formula	symmetry	case	method	polycrystalline longitudinal elastic wave velocity v_l [km/s]	v_t (polycrystal) [km/s]	Debye temperature from elastic wave velocities [K]	measured
Ta3Pt	Pm-3n	-	BEEF-vdW	4.512	2.388	305.7	-
In3AlSbAs3	Pmm2	-	HSE06	4.351	2.431	263.6	-
CrCuSe4	P2/m	-	PBEsol	3.681	2.125	260.5	-
B2 LuZn	Pm-3m	-	PET-OMAD-S (machine-learned potential)	3.521	1.933	236.0	-
ordered TiIn0.5Al1.5	Cmmm	-	PBEsol	6.516	3.876	500.4	-
Ta2MnFeRu4	I4/mmm	-	HSE12s	5.835	3.223	436.9	-
Zr3Si3N8	R-3m	-	PBEsol	8.141	4.005	605.3	-
ScCu4Ga	F-43m	-	PBEsol	5.361	2.876	402.7	-
TiNbVBi	I4/mmm	-	PBEsol	4.584	2.157	277.3	-
fluorite-type BaF2	-	relaxed from the fluorite structure	PET-OMAD-S (machine-learned potential)	4.320	2.108	262.1	longitudinal speed of sound 4.35 km/s (fluorite, polycrystal), transverse speed of sound 2.28 km/s (fluorite, polycrystal), Debye temperature 286 K (fluorite, low-temperature limit)
BaCa8As5P	P1	-	r2SCAN	4.609	2.570	274.9	-
TiTaMoAl	F-43m	-	PET-OMAD-S (machine-learned potential)	5.015	2.213	295.7	-